DFT results

- Sr4Cr6SO16 in C2: PBE+U largest local magnetic moment (spin contribution) 2.870 μ_B
- RuNbO4 in Cmmm, -0.8% uniaxial strain along [100]: HSEsol largest local magnetic moment (spin contribution) 0.717 μ_B
- cadmium copper oxide CdCuO$_2$ in Pmc2$_1$: PBE largest local magnetic moment (spin contribution) 0.661 μ_B
- bismuth manganese vanadium oxide BiMn$_2$VO$_7$ in Cm: WC largest local magnetic moment (spin contribution) 3.525 μ_B